| Crystal | Theory | Remark | Result |
|---|---|---|---|
| glassy (ZnO)0.808(WO3)0.155(In2O3)0.036 | r2SCAN+rVV10 | a learned potential made the glass | dens. 6.233 g/cc; Young's modulus E 83.585 GPa; mean cation coordination number 4.517; average distance between bonded atoms 1.980 Å; E_form -1.759 eV atom⁻¹ |
| melt-quenched amorphous Mo67Si33 | r²SCAN | a learned potential made the glass; some cells are partly ordered | harmonic specific heat at 100 K 0.171 kJ/(kg K); harmonic specific heat at 150 K 0.234 kJ/(kg K); harmonic specific heat at 200 K 0.270 kJ/(kg K); harmonic specific heat at 250 K 0.291 kJ/(kg K); harmonic specific heat at 300 K 0.304 kJ/(kg K); harmonic specific heat at 400 K 0.318 kJ/(kg K) |